DFT results

1. MgO, Na-Ti pair (Na_Mg–Ti_Mg), charge 0, spin 1/2, about Cs symmetry, nucleus: O with 1 Ti at 2.07 Å and 5 Mg at 2.12 to 2.18 Å, 2.07 Å from the atom with the most spin: r²SCAN on HSE06 geometries (remark: in a test radical the isotropic part was over 25% off the all-electron value) isotropic ¹⁷O hyperfine coupling a 1.59 MHz, axial ¹⁷O hyperfine coupling b (A∥ = a + 2b) 0.30 MHz
2. HfZrO4 (space group Pc), W on Hf's site next to interstitial H, polar orthorhombic phase, Hf and Zr in alternate (001) planes, charge 0, spin 1/2, about C1 symmetry, nucleus: O with 1 H at 2.08 Å, 1 W at 2.12 Å, 2 Zr at 2.14 to 2.32 Å and 1 Hf at 2.15 Å, 2.12 Å from the atom with the most spin: PBEsol on HSE06 geometries isotropic ¹⁷O hyperfine coupling a 2.73 MHz, axial ¹⁷O hyperfine coupling b (A∥ = a + 2b) -3.56 MHz, quadrupole coupling eQVzz/h of ¹⁷O -3.57 MHz, net spin on the atom (in its Voronoi cell) 0.025 electrons
3. β-Ga2O3 (space group C2/m, #12), Se incorporated on the O sublattice (Se_O), charge +1, spin 1/2, on the O site with 3 Ga at a mean 1.91 Å, about C1 symmetry, nucleus: O with 3 Ga at 1.88 to 2.03 Å, 2.56 Å from the atom with the most spin: HSE (remark: this charge is never the stable one) isotropic ¹⁷O hyperfine coupling a -79.5 MHz, axial ¹⁷O hyperfine coupling b (A∥ = a + 2b) -35.4 MHz, quadrupole coupling eQVzz/h of ¹⁷O 3.94 MHz, field-gradient asymmetry η 0.49, net spin on the atom (in its Voronoi cell) 0.215 electrons, net s spin on the atom (in its PAW sphere) 0.011 electrons
4. baddeleyite-type HfO2, Mg-Si pair (Mg_Hf–Si_Hf), charge -1, spin 1/2, about C1 symmetry, nucleus: O with 1 O at 2.08 Å and 3 Hf at 2.09 to 2.15 Å, 2.08 Å from the atom with the most spin: PBEsol on HSE06 geometries (remark: this charge is never the stable one) isotropic ¹⁷O hyperfine coupling a -57.2 MHz, axial ¹⁷O hyperfine coupling b (A∥ = a + 2b) -67.5 MHz, quadrupole coupling eQVzz/h of ¹⁷O -5.23 MHz, net spin on the atom (in its Voronoi cell) 0.421 electrons
5. α-Al2O3, Ge-Y pair (Ge_Al–Y_Al), charge 0, spin 1/2, about C3 symmetry, nucleus: O with 4 Al at 1.86 to 2.00 Å, 4.73 Å from the atom with the most spin, mean of 3 alike: PBEsol on HSE06 geometries (remark: this charge is never the stable one) isotropic ¹⁷O hyperfine coupling a -5.37 MHz, axial ¹⁷O hyperfine coupling b (A∥ = a + 2b) -0.68 MHz, quadrupole coupling eQVzz/h of ¹⁷O 2.35 MHz, net spin on the atom (in its Voronoi cell) 0.005 electrons
6. zircon-type HfO4Si, Co incorporated on the Hf sublattice (Co_Hf), charge +1, spin 3, about C1 symmetry, nucleus: O with 1 Si at 1.67 Å and 1 Hf at 2.15 Å, 2.86 Å from the atom with the most spin: DD-PBE0 on HSE06 geometries (remark: a lower, rearranged state exists; the ground state is unsure) isotropic ¹⁷O hyperfine coupling a -8.34 MHz, axial ¹⁷O hyperfine coupling b (A∥ = a + 2b) -19.7 MHz, quadrupole coupling eQVzz/h of ¹⁷O -12.7 MHz, net spin on the atom (in its Voronoi cell) 0.749 electrons
7. monoclinic O2Zr, Co incorporated on the Zr sublattice (Co_Zr), charge 0, spin 5/2, about C1 symmetry, nucleus: O with 2 Zr at 2.02 to 2.03 Å and 1 Co at 2.06 Å, 2.06 Å from the atom with the most spin: HSE isotropic ¹⁷O hyperfine coupling a -10.8 MHz, axial ¹⁷O hyperfine coupling b (A∥ = a + 2b) -4.15 MHz, quadrupole coupling eQVzz/h of ¹⁷O -1.58 MHz, field-gradient asymmetry η 0.50, net spin on the atom (in its Voronoi cell) 0.121 electrons, net s spin on the atom (in its PAW sphere) 0.007 electrons
8. tetragonal GeO2, As-vacancy pair (As_Ge–V_O), charge 0, spin 1/2, about Cs symmetry, nucleus: O with 2 Ge at 1.84 to 1.85 Å and 1 As at 2.00 Å, 3.49 Å from the atom with the most spin, mean of 2 alike: DD-PBE0 on HSE06 geometries (remark: this charge is never the stable one) isotropic ¹⁷O hyperfine coupling a -18.0 MHz, axial ¹⁷O hyperfine coupling b (A∥ = a + 2b) -2.83 MHz, quadrupole coupling eQVzz/h of ¹⁷O 7.62 MHz, net spin on the atom (in its Voronoi cell) 0.017 electrons
9. quartz (O2Si) (space group P3_221, #154), P-Zr pair (P_Si–Zr_Si), charge 0, spin 1/2, about C1 symmetry, nucleus: O with 1 Si at 1.63 Å and 1 P at 1.64 Å, 1.64 Å from the atom with the most spin: DD-PBE0 on HSE06 geometries (remark: this charge is never the stable one) isotropic ¹⁷O hyperfine coupling a -168 MHz, axial ¹⁷O hyperfine coupling b (A∥ = a + 2b) -22.3 MHz, quadrupole coupling eQVzz/h of ¹⁷O -6.52 MHz, net spin on the atom (in its Voronoi cell) 0.142 electrons
10. cubic O3Y2, Ca-H pair (Ca_Y–H_i), charge -1, spin 1/2, on the Y site with 6 O at a mean 2.28 Å, about C1 symmetry, nucleus: O with 4 Y at 2.26 to 2.31 Å and 1 H at 2.50 Å, 2.5 Å from the atom with the most spin: HSE (remark: this charge is never the stable one) isotropic ¹⁷O hyperfine coupling a -15.0 MHz, axial ¹⁷O hyperfine coupling b (A∥ = a + 2b) -8.68 MHz, quadrupole coupling eQVzz/h of ¹⁷O -0.81 MHz, field-gradient asymmetry η 0.85, net spin on the atom (in its Voronoi cell) 0.049 electrons, net s spin on the atom (in its PAW sphere) 0.002 electrons